First-principles data

Task: estimate the PBE+D3(BJ)+U result for RbZn2AsS (I-4m2).
Answer: average volume per atom 26.0 Å³/atom

Q: What does PBEsol give for HfVTiN3 (P-3m1) (P-3m1 order with 33% unlike pairs)?
A: The volumetric mass density is 9.082 g/cm³, the mean nearest-neighbour (NN) spacing is 2.117 angstrom, the unit-cell edge length a is 3.037 angstrom and the lattice parameter c is 14.62 angstrom.

Task: estimate the B3LYP result for cesium silver oxide (CsAgO) (I4/mmm) (started as I4/m).
Answer: calculated bandgap energy 3.18 eV

Q: What does rev-vdW-DF2 give for MoSbF (P-6m2)?
A: The magnetization M is 0.33 μB per atom.

Task: estimate the PBE result for intermetallic Tm2Ni6In3 (R-3c).
Answer: average volume per atom 16.5 Å³/atom

Task: estimate the MACE-MPA-0+D3(BJ) (machine-learned potential) result for indium gallium aluminum nitride (In3GaAlN5) (R3m).
Answer: average volume per atom 13.7 Å³/atom

Task: estimate the MACE-MPA-0 (machine-learned potential) result for CaCu5-type LaCo5 (+1.5% biaxial strain in the (0001) plane, other dimensions held).
Answer: strain energy per atom 4.846 meV per atom and average in-plane stress (σxx + σyy)/2 (tensile > 0) 3.445 GPa

Task: estimate the PET-OMat-S (machine-learned potential) result for zirconium hafnium oxide (Zr3HfO8) (R-3m) (at 5 GPa).
Answer: average volume per atom 10.9 Å³/atom

Task: estimate the PBE result for Ge5C3 (Amm2) (at 5 GPa).
Answer: average volume per atom 14.6 Å³/atom

Q: What does PBEsol give for lead hafnium tin oxide (Pb2HfSnO6) (I4mm) (on the lattice of Pb2HfTiO6) (remark: without LO-TO splitting)?
A: The ω_max(Γ) is 875 1/cm.

Task: estimate the MEAM (force field) result for α-Co (-4.5% biaxial strain in the (0001) plane, other dimensions held) (remark: without LO-TO splitting).
Answer: ω_max(Γ) 305 1/cm

Q: What does PBEsol give for HfV2TiSi8 (Cm) (-0.5% biaxial strain in the (001) plane)?
A: The density of states within about 0.4 eV of the Fermi energy is 0.456 states/eV per atom, the strain energy per atom is 0.509 meV per atom and the average in-plane stress (σxx + σyy)/2 (tensile > 0) is -1.147 GPa.

Q: What does GFN1-xTB (tight binding) give for In4P3Sb (P3m1) (on the lattice of In4As3Sb)?
A: The GH is 18.63 GPa, the Hill-averaged Young's modulus is 49.46 GPa, the elastic constant C11 is 73.93 GPa, the elastic constant C12 is 34.60 GPa, the elastic constant C13 is 29.25 GPa and the elastic constant C33 is 97.39 GPa.

Task: estimate the LDA result for tungsten molybdenum telluride (WMo3Te8) (Pmm2) (-2% biaxial strain in the (010) plane).
Answer: calculated smallest valence-to-conduction band gap at the same k-point 0.764 eV

Task: estimate the PET-OMat-S (machine-learned potential) result for CuPt-ordered InGaAs2 (R3m) (+3.6% biaxial strain in the (0001) plane, other dimensions held) (remark: without LO-TO splitting).
Answer: ω_max(Γ) 218 1/cm

Q: What does RPBE give for a freestanding sheet of InTeI (+0.75% uniaxial strain along a shortest lattice vector)?
A: The strain energy per atom is 0.199 meV per atom and the uniaxial stress (tension positive) is 0.142 N/m.

Q: What does PET-MAD-S 1.6 (machine-learned potential) give for Pb2Si4C5Ge (P3m1) (remark: doubtful: it includes the strain energy of another functional's geometry)?
A: The formation energy is 0.35 eV atom⁻¹.

Task: estimate the PET-OMAD-S (machine-learned potential) result for scandium aluminum indium oxide (ScAlIn2O6) (R3) (+2.4% biaxial strain in the (10-10) plane).
Answer: average volume per atom 11.6 Å³/atom

Q: What does r2SCAN give for rubidium nickel hafnium oxide (RbNiHfO4) (Imm2)?
A: The magnetization M is 0.00 μB per atom.

Task: estimate the r2SCAN result for Hf2TiGeO8 (P2) (-1.5% uniaxial strain along [001]).
Answer: calculated smallest valence-to-conduction band gap at the same k-point 3.478 eV

Q: What does PBEsol give for yttrium indium nitride (YInN2) (C2/m)?
A: The average volume per atom is 13.5 Å³/atom.

Q: What does SevenNet-0+D3(BJ) (machine-learned potential) give for SiO2 (P6322) (-1.2% biaxial strain in the (0001) plane)?
A: The frequency of the lowest Γ-point optical mode (negative values denote imaginary frequencies) is -29.36 1/cm.

Q: What does HSE06@PBE give for Ag2Al2SeS3 (C2) (+1.5% biaxial strain in the (001) plane)?
A: The calculated bandgap energy is 2.79 eV.

Task: estimate the LDA (VWN) result for Zn5S3SeTe (Imm2) (-1.5% biaxial strain in the (001) plane).
Answer: calculated smallest valence-to-conduction band gap at the same k-point 0.915 eV

Task: estimate the PBE+D3(BJ) result for Mo4SSe7 (Pm) (-2.4% uniaxial strain along [100]).
Answer: directional harmonic mean hole mass ⟨1/mh*⟩⁻¹ 0.983 m_0, strain energy per atom 6.768 meV per atom and tension-positive uniaxial stress -4.580 GPa

Q: What does MACE-MPA-0 (machine-learned potential) give for CoGeTe2 (C2/m) (remark: without LO-TO splitting)?
A: The ω_max(Γ) is 169 1/cm.

Q: What does PBE give for vanadium tantalum carbide (VTaC2) (P-6) (-1.2% biaxial strain in the (11-20) plane)?
A: The lattice parameter c is 5.813 angstrom, the volumetric mass density is 9.702 g/cm³, the mean nearest-neighbour (NN) spacing is 2.058 angstrom, the minimum first-shell coordination distance d_min of Ta is 2.134 angstrom, the longest Ta–X distance (X = first-shell neighbor) is 2.229 angstrom and the lattice strain Δd/d0 of the (11-20) planes is 1.930 %.

Q: What does PBEsol give for lanthanum indium vanadium oxide (LaInV2O8) (I-4m2) (on the lattice of LaYV2O8) (remark: doubtful)?
A: The directional harmonic mean hole mass ⟨1/mh*⟩⁻¹ is 3.972 m_0.

Q: What does PET-MAD-S 1.6+D3(BJ) (machine-learned potential) give for mercury indium gallium telluride (HgInGaTe4) (Ama2)?
A: The bulk modulus B is 29 GPa.

Task: estimate the HSE06 result for mercury gallium sulfide (HgGa2S4) (Ama2) (remark: doubtful: it includes the strain energy of another functional's geometry).
Answer: energy difference ΔE with respect to the I-4 ordered configuration 53.59 meV per atom

Task: estimate the PET-OMAD-S+D3(BJ) (machine-learned potential) result for As2S3 (C2/m) (on the lattice of As2Se3).
Answer: frequency of the lowest Γ-point optical mode (negative values denote imaginary frequencies) 49.50 1/cm

Task: estimate the rigid-ion Morse (force field) result for Sn3SiO8 (P2) (+2% uniaxial strain along [100]).
Answer: strain energy per atom 3.242 meV per atom and tension-positive uniaxial stress 4.801 GPa